SrCaSnPbTe4 (space group P2/m) by r2SCAN meta-GGA -> energy of mixing from SrCaSn2Te4 and SrCaPb2Te4 in the P2/m structure -2.407 meV/atom
Al26TeP27 (space group F-43m) by DFT (PBEsol) -> calculated gap between filled and empty levels 0.000 eV
Pb5SnS2Te4 (space group Pm), neutral antisite lead on the tellurium sublattice (site 3 of 4), 24-atom supercell by DFT (PBEsol) (remark: doubtful: the moment doesn't fit the electron count, so bands are partly filled on this k-mesh) -> net spin moment of the cell 1.065 μB, largest spin moment on one atom 0.227 μB
MnCoGe(001) (space group Pnma), 14.0 Å thick layer by HSE06 hybrid DFT -> net magnetic moment 1.5 μB per atom
Sr2Pt4PdGa3 (space group P-4m2) by optB88-vdW -> density of states within about 0.4 eV of the Fermi level 0.445 states/eV per atom
A15 Ta3Sn, substitutional copper impurity at the tin site, 1/8 substitution by GAM -> substitution energy 2.0 eV
Ba2Mg17 (space group R-3m), neutral barium vacancy, 38-atom supercell by mBEEF -> density of states within about 0.4 eV of the Fermi level 0.489 states/eV per atom
Ga2S2Te (space group I4_1md), substitutional silver impurity at the gallium site, 1/12 substitution by r2SCAN meta-GGA -> calculated widest gap near the Fermi level 0.976 eV, calculated gap between filled and empty levels 0.833 eV
Ta3Ir5 (space group Cmmm), neutral iridium vacancy (site 1 of 3), 32-atom supercell by r2SCAN meta-GGA -> mean outward shift of the defect site's first shell of neighbours -0.039 Å, largest shift of a host atom 0.198 Å
Ba2SrMg (space group P4/mmm) by SevenNet-0 (machine-learned potential) -> volume 51 Å³ per atom
Hf3ZrS6Se2 (space group P3m1) by rVV10 -> calculated widest gap near the Fermi level 0.536 eV, calculated gap between filled and empty levels 0.536 eV
ScSe5 (space group Cmcm), 2D sheet, 1L nanosheet by HSE06+D3(BJ) -> calculated band gap 0.0 eV